r2SCAN+rVV10 shifted to the HSE06 gap predicts that CsHoHgTe3 (space group Cmcm) (remark: 4f levels left out) has a calculated onset energy in excess of the band gap Eg of 0.16 eV, an absorption threshold for vertical transitions at α = 10 μm⁻¹ of 2.90 eV, a direct absorption coefficient at 589 nm of 2.6 per μm and an ideal solar cell efficiency for a 0.5 μm thick absorber with direct absorption only of 24.3 %.

r2SCAN shifted to the HSE06 gap predicts that BaAg2SiO4 (space group I-42m) has a calculated onset energy in excess of the band gap Eg of 1.43 eV, an absorption threshold for vertical transitions at α = 10 μm⁻¹ of 4.95 eV, a direct absorption coefficient at 589 nm of 0.00 per μm and an ideal solar cell efficiency for a 0.5 μm thick absorber with direct absorption only of 1.0 %.